Computed values

the reaction H2O* + O* → 2 OH* on Mo(111)
functional: optB88-vdW//rev-vdW-DF2
remark: not checked against measurements
reaction energy relative to isolated adsorbed species, without coadsorbate interactions: -0.51 eV

bare Ru(0001), reaction Ru(EtCp)(NC4H4) → Ru(EtCp)* + NC4H4* (Ru(EtCp)(NC4H4) = (ethylcyclopentadienyl)(pyrrolyl)ruthenium) at a full inhibitor layer of acetylacetone (enol) (bound by Hacac → C5H7O2* + ½ H2; 2.5 per nm²), 1.57 nm² cell
functional: optB88-vdW//r2SCAN+rVV10
remark: not checked against measurements; the inhibitors move aside, over an unknown barrier
ΔE, separated reactants → adsorbed products: 0.80 eV

CHC(CF)O* → CHC(C)O* + F* on Cu(111)
functional: RPBE//rev-vdW-DF2
remark: not checked against measurements
reaction energy relative to isolated adsorbed species, without coadsorbate interactions: 0.19 eV

clean TiN(100), reaction Ru(PhEt)(Et-chd) → Ru(PhEt)* + Et-chd* (Ru(PhEt)(Et-chd) = (1-ethyl-1,4-cyclohexadiene)(ethylbenzene)ruthenium) at a full inhibitor layer of 3-hexyne (bound by hexyne → C6H9* + ½ H2; 2.8 per nm²), less one molecule per cell,, 1.78 nm² of surface per supercell
functional: r2SCAN+rVV10
remark: not checked against measurements
ΔE, separated reactants → adsorbed products: -1.33 eV

C₂H₂(a) → 2 CH(a) over Ir(111)
functional: optB88-vdW//rev-vdW-DF2
remark: not checked against measurements
reaction energy relative to isolated adsorbed species, without coadsorbate interactions: -0.56 eV

amorphous Al₂O₃ surface bearing 7.2 OH groups per nm², reaction Hf(NEtMe)4 → Hf(NEtMe)3* + NEtMe* (Hf(NEtMe)4 = tetrakis(ethylmethylamido)hafnium), 2.22 nm² of surface per supercell
functional: ωB97M-V//r2SCAN+rVV10
remark: not checked against measurements; one patch of a glass that a learned potential made; the slab has a lower form
E(adsorbed products) − E(separated reactants), with the surface annealed: -1.41 eV

bare Si(100)-p(2×2) buckled-dimer surface, etch step (*Si)2(*SiF)SiF → (*Si)2SiF2 + *Si (F moving from its neighbour; once the site has reacted with 1 F2), periodic surface cell, 1.18 nm² in area
functional: rev-vdW-DF2//r2SCAN+rVV10
remark: not checked against measurements; other bonds change too
reaction energy (to the product, at the best site found): 1.29 eV

transfer of one hydrogen atom from adsorbed Mo(NH₂)(PF₃)₃ to the Mo/N-terminated β-Mo₂N(001) surface to leave adsorbed Mo(NH)(PF₃)₃
functional: RPBE//rev-vdW-DF2
remark: this method puts whole depositions too far uphill
reaction energy relative to isolated adsorbed species, without coadsorbate interactions: 0.40 eV

pristine W(110), reaction Mo(CO)6 → Mo(CO)5* + CO* at a full inhibitor layer of ethanol (bound by EtOH → C2H5O* + ½ H2; 6.7 per nm²), less one molecule per cell,, 1.48 nm² of surface per supercell
functional: optB88-vdW//r2SCAN+rVV10
remark: not checked against measurements; other bonds change too; the inhibitors move aside, over an unknown barrier; the reference layer relaxed to a lower form
ΔE, separated reactants → adsorbed products: -1.03 eV

disordered RuO2 layer on Ru(0001), with 3.8 OH per nm² (a model of ruthenium's native oxide), reaction O-H* + Ru(EtCp)2 → O-Ru(EtCp)* + EtCpH (Ru(EtCp)2 = bis(ethylcyclopentadienyl)ruthenium) at a full inhibitor layer of (dimethylamino)trimethylsilane (bound by SiMe3(NMe2) + H* → SiC3H9* + C2H7N; 2.5 per nm²), less one molecule per cell,, 1.57 nm² cell
functional: r2SCAN+rVV10
remark: not checked against measurements; its electronic state is in doubt; one patch of a glass that a learned potential made; the separated products may be too high
ΔE_r for non-interacting reactants going to non-interacting products: 0.81 eV

amorphous HfO₂ surface bearing 6.7 OH groups per nm², reaction C6H15OSi* + H* → C6H16OSi at a full inhibitor layer of butyl(dimethylamino)dimethylsilane (bound by SiMe2(nBu)(NMe2) + H* → SiC6H15* + C2H7N; 2.5 per nm²), 1.19 nm² of surface per supercell
functional: optB88-vdW//r2SCAN+rVV10
remark: r2SCAN+rVV10 missed its lab check on layers' densities and losses; one patch of a glass that a learned potential made
reaction energy to the adsorbed products: 0.18 eV

the reaction CCN* → C2* + N* on Al/Ir-terminated IrAl(110)
functional: r2SCAN+rVV10//rev-vdW-DF2
remark: not checked against measurements
reaction energy relative to isolated adsorbed species, without coadsorbate interactions: -0.50 eV

amorphous TiO₂ surface bearing 4.1 OH groups per nm², reaction O-[C6H11]* + HfCl4 → O-HfCl3* + [C6H11]Cl at a full inhibitor layer of 3-hexyne (bound by hexyne + H* → C6H11*; 2.7 per nm²), less one molecule per cell,, 1.46 nm² of surface per supercell
functional: rev-vdW-DF2//r2SCAN+rVV10
remark: not checked against measurements; one patch of a glass that a learned potential made
ΔE, separated reactants → adsorbed products: -0.78 eV

splitting of chemisorbed CH₃CH into adsorbed CH₃C and a hydrogen adatom on Si-terminated WSi₂(112) with the tetragonal structure
functional: r2SCAN+rVV10//rev-vdW-DF2
remark: not checked against measurements; the surface itself rearranges
reaction energy relative to isolated adsorbed species, without coadsorbate interactions: -0.37 eV

reaction Al(EtCp)Cl* → Al(EtCp)* + Cl* on Al/Ni-terminated NiAl(110)
functional: r2SCAN+rVV10//rev-vdW-DF2
remark: this method puts whole depositions too far uphill
reaction energy relative to isolated adsorbed species, without coadsorbate interactions: -0.13 eV

otherwise H-terminated Si(001)-(2×1), reaction SiH3* + H* → SiH2* + H2(g) (elimination from an adsorbed fragment; the group's H leaves with the other site's H, and its Si atom bonds to that site) at neighbouring atoms of two dimers in one row (Ge-SiH3 and Ge-H), slab model with a 2.36 nm² lateral cell
functional: rev-vdW-DF2//r2SCAN+rVV10
remark: not checked against measurements
net reaction energy to the desorbed, separated products: 0.90 eV
reaction energy, final state = products on the surface before desorption: 0.84 eV
energy of desorption of the gaseous product: 0.06 eV

Cu₂O(100) with 5.6 bridging OH/nm² (model of native copper oxide), reaction OH* + H2 → H* + H2O, 1.43 nm² of surface per supercell
functional: optB88-vdW//r2SCAN+rVV10
remark: not checked against measurements; the gaseous product is hardly bound there
ΔE, separated reactants → adsorbed products: 0.64 eV

amorphous Si₃N₄ with surface densities of 4.3 NH₂ and 4.3 NH per nm², reaction N-H* + SiCl4 → N-SiCl3* + HCl, 1.16 nm² of surface per supercell
functional: r2SCAN+rVV10
remark: not checked against measurements; its edge-sharing tetrahedra may be unusually reactive; one patch of a glass that a learned potential made; the slab has a lower form
ΔE_r for non-interacting reactants going to non-interacting products: -0.52 eV

amorphous SiO₂ surface bearing 4.1 OH groups per nm², reaction O-H* + BuCN → O-(BuCN·H)* (BuCN = pentanenitrile), 1.45 nm² of surface per supercell
functional: ωB97M-V//r2SCAN+rVV10
remark: not checked against measurements; one patch of a glass that a learned potential made; the slab has a lower form
ΔE, separated reactants → adsorbed products: -0.38 eV

surface decomposition of NH₂* to NH* + H* on the Si termination of NiSi₂(111)
functional: rev-vdW-DF2
remark: not checked against measurements
reaction energy relative to isolated adsorbed species, without coadsorbate interactions: 0.87 eV

reaction Rh(acac)(cod)* → Rh(cod)* + acac* on Rh(111), acac: acetylacetonate, cod: 1,5-cyclooctadiene
functional: RPBE//rev-vdW-DF2
remark: this method puts whole depositions too far uphill
reaction energy relative to isolated adsorbed species, without coadsorbate interactions: -0.37 eV

CH₃CH₂CH₃* → CH₃CH₂CH₂* + H* on Ni(111)
functional: optB88-vdW//rev-vdW-DF2
remark: not checked against measurements
reaction energy relative to isolated adsorbed species, without coadsorbate interactions: 0.27 eV

reaction SiCH3* → CH3* + Si* on Co/Si-terminated CoSi(100) precovered with 7.7 O per nm², slab area 1.17 × 10⁻¹⁴ cm² per cell
functional: RPBE//rev-vdW-DF2
remark: not checked against measurements; the surface itself rearranges; the layer rearranges into a lower form than its reference; the layer has a lower arrangement that the search missed
reaction energy relative to isolated adsorbed species, without coadsorbate interactions: 0.42 eV

N(CH₃)₂(ads) → CH₃NCH₂(ads) + H(ads) on Al-terminated θ-phase CuAl₂(001)
functional: optB88-vdW//rev-vdW-DF2
remark: not checked against measurements
reaction energy relative to isolated adsorbed species, without coadsorbate interactions: -0.31 eV

fluorinated monoclinic ZrO2(-111), with 18.0 F per nm², ligand transfer F* + Si(CH3)4 → CH3* + SiF(CH3)3, which hands CH3 to a top Zr atom (originally bonded to 5 F and 3 O), 1.33 nm² cell
functional: ωB97M-V//r2SCAN+rVV10
remark: not checked against measurements; other bonds change too; the product has a lower form; the starting site has a lower form; the surface is metastable, as it has a lower form
energy change of reaction, separated reactants to products after desorption: 1.36 eV
ΔE_des of the gaseous product: 1.32 eV

H₂* + Cl* → HCl* + H* on CoAl (110), mixed Al–Co terminated surface
functional: optB88-vdW//rev-vdW-DF2
remark: not checked against measurements
reaction energy relative to isolated adsorbed species, without coadsorbate interactions: 0.64 eV

PSG with a 1:8 P:Si atomic ratio (modeled as Si₃₂P₄O₇₄), reaction P=O + NH3 → P(NH2)-OH of one molecule with one P=O bond, one reaction site chosen for a low transition state: 1.45 Å double bond, attacked P 4-fold coordinated by O, doubly bonded O coordinated to 1 P
functional: r2SCAN on r2SCAN+rVV10 geometries
remark: the same calculation in r2SCAN+rVV10 missed its lab check on reaction energies; the glass is a bond-switching model
reaction energy relative to the gas-phase molecule and the pristine glass (negative = exothermic): 0.62 eV

clean GaN(10-10) surface, reaction NH3(g) → NH2* + H* (dissociative adsorption; NH2 goes to the Ga atom and H to the N atom) at two bonded surface atoms (bare Ga and bare N), slab model with a 1.32 nm² lateral cell
functional: ωB97M-V//r2SCAN+rVV10
remark: not checked against measurements; a state may be no true minimum
overall reaction energy, from the separated reactants to the product: -2.02 eV

dissociation of adsorbed CHOH into adsorbed CH and OH on the Al-terminated Al₃Ta(110) surface
functional: optB88-vdW//rev-vdW-DF2
remark: not checked against measurements
reaction energy relative to isolated adsorbed species, without coadsorbate interactions: -1.89 eV

clean Si(001)-(2×1) surface, reaction AsH3(g) → AsH2* + H* (dissociative adsorption; AsH2 goes to the Si atom and H to the P atom) at the two atoms of one dimer (bare Si and bare P), slab model with a 2.36 nm² lateral cell
functional: r2SCAN+rVV10
remark: not checked against measurements
overall reaction energy, from the separated reactants to the product: -1.62 eV